DFT results

scalar-relativistic r2SCAN run on single gas-phase pair of neutral Ti and Kr atoms, lowest electronic state found, positive when Kr carries the partial positive charge finished: dipole moment (0.25 Å apart) = 1.42 D, dipole moment (0.3 Å apart) = 1.39 D, dipole moment (0.35 Å apart) = 2.47 D, dipole moment (0.4 Å apart) = 0.92 D, dipole moment (0.45 Å apart) = 1.28 D, dipole moment (0.5 Å apart) = 1.76 D
rev-vdW-DF2 run on gaseous AlC9H22NO2, the monomer of Al2(C7H16NO2)2(Me)4 (C7H16NO2 has SMILES COCCNCC(C)(C)[O-]), from the crystal with space group P-1, 2 formula units per primitive cell finished: dipole moment = 4.89 D
PBE0-D3(BJ) run on gaseous AlH3 finished: dipole moment = 0.00 D, HOMO energy = -8.57 eV, computed HOMO-LUMO gap = 6.80 eV, zero-point energy = 48.1 kJ/mol, standard entropy at 298 K = 208 J/(mol K)
scalar-relativistic r2SCAN run on an isolated pair of neutral Cl and Ca atoms, lowest electronic state found, positive if the Ca end is positive finished: dipole moment (1.6 Å apart) = 1.53 D, dipole moment (1.8 Å apart) = 1.63 D, dipole moment (2 Å apart) = 2.08 D